Calculated properties

DFT-r2SCAN gives a Ga atom (bonded to 4 O; 3.68 Å from the defect) at an O vacancy holding one H (charge +1; as H on metal; the missing O was bonded to 2 In and 1 Ga; nearest metals Ga at 1.5 Å, In at 2.2 Å, In at 2.7 Å, Ga at 3.5 Å and Ga at 3.6 Å) in amorphous InGaZnO₄ quenched at 270 K/ps (remark: not checked against measurements; a learned potential made the glass; without the cell's charged background, about 0.2 eV higher per unit of positive charge; with the core hole its sign may differ) an initial-state Ga 1s core-level binding energy shift relative to the Ga average in the defect-free film of -0.07 eV and an initial-state Ga 1s core-level shift (CLS) from the same atom's binding energy in the pristine structure of -0.34 eV.